[B3LYP-D4/C-PCM with 12 explicit outer waters] [Sn(SO4)2(H2O)2]²⁻(aq), seesaw, singlet, ligand bound by 2 sulfuryl O; ligand, in any protonation state: sulfate: ⟨d(Sn–O_sulfuryl)⟩ = 2.249 Å, mean Sn–O(water) bond distance = 2.429 Å, total number of HBs donated to the outer solvating waters = 2, number of solute–outer water hydrogen bonds with the solute as acceptor = 11